Calculated properties

crystal & space group & system & functional & remark & result & expt. \\
\hline
AuGa & P-6m2 & - & HSE12s & - & density of states within about 0.2 eV of the Fermi level 0.238 states/eV per atom; mean Fermi velocity 13.56 10⁵ m/s & - \\
rhombohedral Cu₂CaSi & R3̄m & - & GGA-PBEsol & - & density of states within about 0.2 eV of the Fermi level 0.343 states/eV per atom; mean Fermi velocity 6.884 10⁵ m/s; shear modulus (Hill average) 39.65 GPa; Young's modulus (Hill average) 100.9 GPa; elastic constant C11 200.6 GPa; elastic constant C12 57.80 GPa & - \\
Mg5Co & P4/mmm & - & MS-B86bl & - & density of states within about 0.2 eV of the Fermi level 0.435 states/eV per atom & - \\
rhombohedral Sc₄S & R3̄m & - & MS1 & - & density of states within about 0.2 eV of the Fermi level 1.260 states/eV per atom & - \\
tetragonal InPt₂Mg & P4/mmm & - & SOGGA & - & density of states within about 0.2 eV of the Fermi level 0.231 states/eV per atom; mean Fermi velocity 10.71 10⁵ m/s; Drude plasma energy (mean over directions) 7.075 eV; Drude plasma energy (in the basal plane) 5.870 eV; Drude plasma energy (along c) 9.015 eV; resistivity times mean free path, ρλ (mean over directions) 11.91 10⁻¹⁶ Ω m² & - \\
TaGeSi & F222 & - & HISS & - & density of states within about 0.2 eV of the Fermi level 0.193 states/eV per atom & - \\
cubic ZnAg₂Hf & Fm3̄m & - & HISS & - & density of states within about 0.2 eV of the Fermi level 0.298 states/eV per atom; mean Fermi velocity 7.637 10⁵ m/s; shear modulus (Hill average) 30.54 GPa; Young's modulus (Hill average) 84.49 GPa; elastic constant C11 131.5 GPa; elastic constant C12 115.2 GPa & - \\
eta-Ti₃N₂ & - & at p = 10 GPa & r²SCAN & - & density of states within about 0.2 eV of the Fermi level 0.386 states/eV per atom & - \\
TiVGe & I4/mmm & - & GGA-PBEsol & - & density of states within about 0.2 eV of the Fermi level 0.565 states/eV per atom; shear modulus (Hill average) 63.73 GPa; Young's modulus (Hill average) 169.2 GPa; elastic constant C11 198.1 GPa; elastic constant C12 176.2 GPa; elastic constant C13 99.96 GPa & - \\
CaNi3Al2 & P6/mmm & - & revTPSS & - & density of states within about 0.2 eV of the Fermi level 0.333 states/eV per atom & - \\
orthorhombic Mn₃FeB₂ & Fmm2 & (001) biaxial strain, ε = -1% & DFT-LDA & - & density of states within about 0.2 eV of the Fermi level 0.866 states/eV per atom; energy relative to the unstrained cell 2.339 meV/atom; mean in-plane stress, positive in tension -4.592 GPa & - \\
orthorhombic FeTiO₃ & Amm2 & - & PBEsol+SOC & - & density of states within about 0.2 eV of the Fermi level 0.344 states/eV per atom; largest spin moment on one atom 3.513 μB; largest orbital moment on one atom, in size 0.082 μB & FeTiO3 (R-3): ordered moment 4 μB (for Fe, approximate, neutron diffraction) \\
orthorhombic Cu₄BaAs₂ & Cmmm & (100) biaxial strain, ε = -1.2% & MS-PBEl & - & density of states within about 0.2 eV of the Fermi level 0.376 states/eV per atom & - \\
rhombohedral Rh₅Mg & R32 & (0001) biaxial strain, ε = +1.2% & WC & - & density of states within about 0.2 eV of the Fermi level 1.465 states/eV per atom & - \\
cubic InAg₂Ca & Fm3̄m & at p = 3 GPa & GGA-PBEsol & - & density of states within about 0.2 eV of the Fermi level 0.423 states/eV per atom; mean Fermi velocity 8.049 10⁵ m/s & - \\
tetragonal Ta₂TiSi₂ & P4/mbm & - & r2SCAN-L & - & density of states within about 0.2 eV of the Fermi level 0.269 states/eV per atom & - \\
orthorhombic Hf₄C₃O & Cmmm & - & GGA-PBEsol & - & density of states within about 0.2 eV of the Fermi level 0.218 states/eV per atom; shear modulus (Hill average) 177.1 GPa; Young's modulus (Hill average) 427.8 GPa; Poisson's ratio (Hill average) 0.208; longitudinal speed of sound in a polycrystal 6.040 km/s; transverse speed of sound in a polycrystal 3.667 km/s & - \\
CsCl-type IrY & - & - & r2SCAN+rVV10 & doubtful & density of states within about 0.2 eV of the Fermi level 0.210 states/eV per atom; mean Fermi velocity 2.313 10⁵ m/s; Drude plasma energy (mean over directions) 3.175 eV & - \\
orthorhombic AuZnPd₂Sc₂ & Amm2 & - & HSE12s & - & density of states within about 0.2 eV of the Fermi level 0.403 states/eV per atom & - \\
monoclinic Co₃PtRu₂Ta₂ & C2/m & - & OFR2 & - & density of states within about 0.2 eV of the Fermi level 0.896 states/eV per atom & - \\
tetragonal NiTa & P4/nmm & (001) biaxial strain, ε = +0.75% & r2SCAN+SOC & - & density of states within about 0.2 eV of the Fermi level 0.520 states/eV per atom; mean Fermi velocity 4.511 10⁵ m/s; energy relative to the unstrained cell 1.596 meV/atom; mean in-plane stress, positive in tension 2.350 GPa & - \\
tetragonal ZnCuPd & I4mm & at the lattice parameters of PdAuZn & HSE & - & density of states within about 0.2 eV of the Fermi level 0.287 states/eV per atom; mean Fermi velocity 9.040 10⁵ m/s & - \\
monoclinic MoTa₃ & P2/m & - & DFT-LDA & - & density of states within about 0.2 eV of the Fermi level 1.004 states/eV per atom; mean Fermi velocity 4.834 10⁵ m/s & - \\
cubic GaZnPdRu & F4̄3m & - & r2SCAN+rVV10 & - & density of states within about 0.2 eV of the Fermi level 0.322 states/eV per atom; mean Fermi velocity 6.738 10⁵ m/s & - \\
monoclinic NbTaHfSi₆ & P2 & - & r²SCAN & - & density of states within about 0.2 eV of the Fermi level 0.209 states/eV per atom & - \\
rhombohedral ZnSrBaSi & R3m & - & DFT-LDA & - & density of states within about 0.2 eV of the Fermi level 0.519 states/eV per atom; mean Fermi velocity 2.790 10⁵ m/s & - \\
tetragonal GaNi₂Mg & P4/mmm & - & BLYP & - & density of states within about 0.2 eV of the Fermi level 0.549 states/eV per atom; mean Fermi velocity 4.741 10⁵ m/s & - \\
D022 NbAl3 & I4/mmm & - & r²SCAN & - & density of states within about 0.2 eV of the Fermi level 0.147 states/eV per atom; Drude plasma energy (mean over directions) 1.624 eV; Drude plasma energy (along c) 1.657 eV; resistivity times mean free path, ρλ (mean over directions) 78.48 10⁻¹⁶ Ω m²; resistivity times mean free path, ρλ (in the basal plane) 82.44 10⁻¹⁶ Ω m² & - \\
BaAg2As2 & P4/mmm & - & rSCAN & - & density of states within about 0.2 eV of the Fermi level 0.351 states/eV per atom & - \\
rock-salt HfN & Fm-3m & +2.4% uniaxial strain along [111], other dimensions held & HISS+SOC & - & density of states within about 0.2 eV of the Fermi level 0.249 states/eV per atom; mean Fermi velocity 12.66 10⁵ m/s; energy relative to the unstrained cell 9.278 meV/atom; uniaxial stress, positive in tension 10.73 GPa & - \\
cubic Ag₇P & Fm3̄m & - & HSE & doubtful & density of states within about 0.2 eV of the Fermi level 0.201 states/eV per atom & - \\
rhombohedral HfTe₂ (hafnium ditelluride) & R3̄m & - & optB88-vdW & - & density of states within about 0.2 eV of the Fermi level 0.177 states/eV per atom & - \\